RPBE predicts that Rh cluster with 6 atoms on Cu(100) (lowest form found, unreacted with the surface) (remark: the same calculation in r2SCAN+rVV10 missed its lab check; a larger cell may hold a lower, longer shape) has a fragmentation energy into adsorbed clusters of 4 and 2 atoms of 1.33 eV.
HSE06 (partly with r2SCAN force constants) + T-matrix and Boltzmann transport gives a substitutional Mg impurity (Mg<sub>C</sub>) in diamond (carbon) (charge -2, no free-carrier scattering) (remark: the same calculation in r2SCAN missed its lab check on dopants that give free carriers; from a small supercell, whose images affect the defect strongly) a κ<sub>L</sub> at room temperature with 1 × 10¹⁷ defects/cm³ of 2590 W/m·K, a lattice thermal conductivity κ<sub>L</sub> (300 K, 1e18 defects/cm³) of 2420 W/m·K, a lattice heat conductivity for 1 × 10¹⁹ defects per cubic centimeter at room temperature of 1700 W/m·K, a lattice thermal conductivity κ<sub>L</sub> (300 K, 1e20 defects/cm³) of 732 W/m·K and a κ<sub>lat</sub>(300 K) at a defect concentration of 1×10²¹ cm⁻³ of 266 W/m·K.
DFT (r2SCAN) predicts that an O atom (bonded to 4 In; 3.49 Å from the defect) at interstitial H (charge -1; as a hydroxyl; nearest metals In at 2.4 Å, In at 2.5 Å, In at 2.6 Å, In at 2.7 Å and In at 2.9 Å) in amorphous In-Ga-Zn oxide (In:Ga:Zn = 10:1:1) (remark: not checked against measurements; a learned potential made the glass; the structure isn't a minimum in HSE06; it may ionize in a larger cell; metals trap two of the electrons, and in HSE06 such forms are almost never as stable as charge +1; includes a lasting rearrangement of the glass; without the cell's charged background, about 0.2 eV higher per unit of positive charge; with the core hole its sign may differ) has an O 1s BE shift (initial state only) vs. mean O BE of the defect-free film of 0.07 eV and a ΔE<sub>B</sub>(O 1s, initial state) with respect to the same site in the defect-free cell of -0.05 eV.
DD-PBE0 on HSE06 geometries gives a C interstitial (C<sub>i</sub>) in baddeleyite-type hafnium oxide (charge -1, spin 1/2, about C1 symmetry, nucleus: O with 4 Hf at 2.15 to 2.27 Å, 2.68 Å from the atom with the most spin) (remark: this charge is never the stable one) an isotropic part of the ¹⁷O hyperfine tensor of -26.8 MHz, a ¹⁷O dipolar hyperfine coupling T (A∥ = a<sub>iso</sub> + 2T) of -6.93 MHz, a ¹⁷O nuclear quadrupole coupling e²Qq/h of 0.84 MHz and a local spin population from Voronoi analysis of 0.049 electrons.
ωB97M-V//ωB97X-D3(BJ) predicts that gaseous IrH2 (name: iridium dihydride) (remark: not checked against measurements; a ground state's spin is unsure) has an adiabatic electron affinity (AEA) of 0.74 eV and an anion VDE of 0.72 eV.
optB88-vdW//rev-vdW-DF2 gives the reaction Ta(N(CH3)2)3N* → Ta(N(CH3)2)2N* + N(CH3)2* on N-terminated ε-TaN(10-11) (remark: this method puts whole depositions too far uphill) an energy change of the surface reaction, each species adsorbed on its own of -1.05 eV.
a collision-limit estimate on PBE0-D3(BJ) gives the gas-phase reaction BiH3 → BiH2 + H (remark: not checked against measurements) a log10 of an upper bound on the high-pressure rate constant in s⁻¹ at 200 °C of -9.7, a log10 of an upper bound on the high-pressure rate constant in s⁻¹ at 300 °C of -5.1 and a log10 of an upper bound on the high-pressure rate constant in s⁻¹ at 400 °C of -1.8.
rev-vdW-DF2 predicts that the reaction MoO2Cl2(g) + 2 Si2Cl6(g) + 5 H2(g) → MoSi2(s) + 2 SiCl3OH(g) + 8 HCl(g) (remark: this method missed its lab check, putting depositions too far uphill) has a ΔE<sub>el</sub> for the reaction of 1.62 eV, a ΔG<sub>rxn</sub> (200 °C, each gas at 1 bar) of 0.25 eV, a ΔG<sub>rxn</sub> (300 °C, each gas at 1 bar) of -0.07 eV and a ΔG<sub>rxn</sub> (400 °C, each gas at 1 bar) of -0.39 eV.
r2SCAN+rVV10//rev-vdW-DF2 predicts that CH3CH2CH3 adsorbed on Si-terminated TaSi2(10-12) (remark: the same calculation in rev-vdW-DF2 missed its lab check on binding energies) has a ΔG of adsorption at 200 °C and a pressure of 10 Pa, harmonic adsorbate model of 0.73 eV, a ΔG of adsorption at 300 °C and a pressure of 10 Pa, harmonic adsorbate model of 0.93 eV and a ΔG of adsorption at 400 °C and a pressure of 10 Pa, harmonic adsorbate model of 1.13 eV.
ωB97M-V/C-PCM//B3LYP-D4 gives the wet-etch step in which aqueous OH⁻ cleaves the SiC or SiCO model cluster Si(OH)F<sub>2</sub>-CH<sub>2</sub>SiH<sub>3</sub> at the Si-C bond (3 further explicit waters, etchant at 1 mol/L, associative path) (remark: this method missed its lab check; the change with temperature is unreliable) a log10 of the Eyring rate constant per bond (s⁻¹) at 80 °C and 1 M etchant of -5.3.
harmonic transition-state theory on RPBE//rev-vdW-DF2 predicts that the reaction Rh(CH2CHCH2)3* → Rh(CH2CHCH2)2* + CH2CHCH2* on Rh(111) (remark: it probably has a faster way to split; the saddle is mainly another motion than the bond's breaking; the reactant is unbound in this method, so this means little) has a log10(k<sub>f</sub>/s⁻¹) at 200 °C of 6.6, a log10(k<sub>f</sub>/s⁻¹) at 300 °C of 7.7 and a log10(k<sub>f</sub>/s⁻¹) at 400 °C of 8.4.
DFT (r2SCAN) predicts that a Ga atom (bonded to 5 O; 3.83 Å from the defect) at interstitial H (charge -1; as H on metal; nearest metals Zn at 1.7 Å, Zn at 1.7 Å, Zn at 2.4 Å, Zn at 3.1 Å and In at 3.1 Å) in a-InGaZnO (In:Ga:Zn = 1:3:2) (remark: such values missed their lab check; a learned potential made the glass; usually not the lowest form at this charge) has a ⁷¹Ga quadrupolar coupling constant C_Q of -23.3 MHz and an EFG asymmetry parameter η of 0.24.
ωB97M-V//ωB97X-D3(BJ) gives gaseous IrH2F (name: fluorodihydridoiridium) a spin degeneracy of the electronic ground state of 1.
r2SCAN + T-matrix and Boltzmann transport predicts that a Si interstitial (Si<sub>i</sub>) in c-boron arsenide (charge +2, no free-carrier scattering, 1e20 defects/cm³) (remark: this method missed its lab check on dopants that give free carriers) has a lattice thermal conductivity (T = 300 K, boundary mean free path Λ<sub>b</sub> = 20 nm) of 15.5 W/m·K, a lattice thermal conductivity (T = 300 K, boundary mean free path Λ<sub>b</sub> = 100 nm) of 34.7 W/m·K and a lattice thermal conductivity (T = 300 K, boundary mean free path Λ<sub>b</sub> = 1000 nm) of 67.2 W/m·K.
r2SCAN+rVV10 predicts that initially bare MgO(100), after adsorbing 11.4 HF per nm² (1.41 nm² cell) (remark: a rebuilt layer, which a real surface needn't reach; from a provisional projection) has an average ICOHP of the H-O bonds for added H coordinated to 1 O of -9.60 eV and an ICOBI_avg (H–O) for added H with 1 H–O bonds of 0.79.
PBEsol + Landauer transport predicts that the hcp-Ru (21-31) twin boundary (solute: H) (interstitial, 1.07 solute atoms per nm²) (remark: the same calculation in r2SCAN missed its lab check on pure metals' clean boundaries; may not be converged) has a Δγ<sub>GB</sub> (specific resistance change from the clean GB) of 0.001 fΩ m², a resistance-area product of 0.768 fΩ m², a mean electron reflectivity of 53.7 % and a Landauer conductance divided by cross-sectional area of 0.6992 ×10¹⁵ S/m².